First-principles data

tetragonal Ag2TeBr4I2 (space group I4/m), in the unit cell of K2TeBr4I2 by r²SCAN → calculated band gap 1.59 eV
Cs2Na2TiTe4 (space group C222) by r²SCAN (remark: without LO-TO splitting) → highest Γ-point phonon frequency 287 cm⁻¹
cubic Ti3SiC (space group Pm-3m) by rSCAN → electronic density of states near the Fermi level (within about 0.2 eV) 0.951 states/eV per atom
Cu3Ir4Pb2 (space group P-3m1) by r2SCAN+SOC → ΔEf 0.41 eV per atom
trigonal MgCdSTe (space group P3m1), uniaxial ε_[0001] = +1%, ε⊥ = 0 by HSEsol (remark: without LO-TO splitting) → highest Γ-point phonon frequency 346 cm⁻¹
rhombohedral B4PAsSb2 (space group R3m) by HSE06 (remark: without LO-TO splitting) → highest Γ-point phonon frequency 779 cm⁻¹
tetragonal Zn2LaInSi (space group I4mm), in the unit cell of Mg2LaInSi by TASK → calculated band gap 0.00 eV
MgSbAs (space group Pna21) by optPBE-vdW → B0 36 GPa
AgY2AsTe2 (space group I-4m2) by HSE06 → average volume per atom 36.0 Å³ per atom
monoclinic Zr2PbGeS6Se2 (space group Cm), +1% biaxial strain in (100), no Poisson relaxation by r2SCAN+D3(BJ) → energy relative to the unstrained structure 1.438 meV per atom, average in-plane normal stress (+ tensile, − compressive) 0.963 GPa
orthorhombic SrPdFeGe2 (space group F222) by r²SCAN → magnetic moment 0.61 μB/atom
monoclinic Mo3C2 (space group C2/m) by HSE06 → calculated band gap 0.00 eV [lab value: Mo3C2 (phase not stated): band gap = 0 eV (metallic, no gap)]